magnesium iron iridium oxide MgFeIrO$_6$ in P$\bar{3}$1c by r²SCAN+U -> average partial charge on magnesium by Bader partitioning 1.76 e, average partial charge on iron by Bader partitioning 1.99 e, average partial charge on iridium by Bader partitioning 2.40 e, average partial charge on oxygen by Bader partitioning -1.02 e
CsOH in Pnma by r2SCAN meta-GGA -> average partial charge on cesium by Bader partitioning 0.84 e, average partial charge on oxygen by Bader partitioning -1.36 e, average partial charge on hydrogen by Bader partitioning 0.52 e
magnesium manganese oxide Mg$_4$Mn$_9$O$_{13}$ in R3m by r²SCAN+U -> average partial charge on magnesium by Bader partitioning 1.75 e, average partial charge on manganese by Bader partitioning 1.48 e, average partial charge on oxygen by Bader partitioning -1.56 e
LaPdSn5 in P4/mmm by r2SCAN meta-GGA -> average partial charge on lanthanum by Bader partitioning 1.37 e, average partial charge on palladium by Bader partitioning -0.67 e, average partial charge on tin by Bader partitioning -0.14 e
CsCdCmTe$_3$ in Cmcm by r²SCAN+rVV10 -> average partial charge on cesium by Bader partitioning 0.79 e, average partial charge on cadmium by Bader partitioning 0.48 e, average QTAIM charge on Cm 1.66 e, average partial charge on tellurium by Bader partitioning -0.97 e
intermetallic SrPt$_3$Al$_9$ in R32 by r2SCAN meta-GGA -> average partial charge on strontium by Bader partitioning 1.26 e, average partial charge on platinum by Bader partitioning -4.56 e, average partial charge on aluminum by Bader partitioning 1.45 e
C$_{11}$H$_{11}$ClN$_4$O$_2$ in Cc by r²SCAN+rVV10 -> average partial charge on carbon by Bader partitioning 0.58 e, average partial charge on hydrogen by Bader partitioning 0.16 e, average partial charge on oxygen by Bader partitioning -1.25 e, average partial charge on nitrogen by Bader partitioning -1.32 e, average partial charge on chlorine by Bader partitioning -0.27 e
TiMnRhSi in F-43m by r2SCAN meta-GGA -> average partial charge on titanium by Bader partitioning 1.40 e, average partial charge on manganese by Bader partitioning -0.13 e, average partial charge on rhodium by Bader partitioning -1.27 e, average partial charge on silicon by Bader partitioning 0.00 e
potassium electro-sodalite (Al$_3$K$_4$Si$_3$O$_{12}$) by r2SCAN meta-GGA -> average partial charge on potassium by Bader partitioning 0.81 e, average partial charge on aluminum by Bader partitioning 2.59 e, average partial charge on silicon by Bader partitioning 3.34 e, average partial charge on oxygen by Bader partitioning -1.71 e
lead titanium oxide PbTiO$_3$ in R$\bar{3}$ by r2SCAN meta-GGA -> average partial charge on lead by Bader partitioning 1.34 e, average partial charge on titanium by Bader partitioning 2.35 e, average partial charge on oxygen by Bader partitioning -1.23 e
intermetallic AgAu in I4$_1$/amd by r2SCAN meta-GGA -> average partial charge on silver by Bader partitioning 0.22 e, average partial charge on gold by Bader partitioning -0.22 e
C$_{11}$H$_{18}$N$_2$O$_2$ in P$\bar{1}$ by r²SCAN+rVV10 -> average partial charge on carbon by Bader partitioning 0.34 e, average partial charge on hydrogen by Bader partitioning 0.07 e, average partial charge on oxygen by Bader partitioning -1.25 e, average partial charge on nitrogen by Bader partitioning -1.32 e